Calculated properties

Within r2SCAN+rVV10, C2H6 adsorbate on a clean NiAl(110) substrate (not dissociated, surface concentration 1.08E14 cm-2) is found to have a shortest nonbonded H···Ni distance between adsorbate H and surface Ni of 2.84 Å, a largest-magnitude change in C-H bond length on adsorption (signed) of 0.004 Å and a largest adsorption-induced change in C-C bond length of -0.001 Å.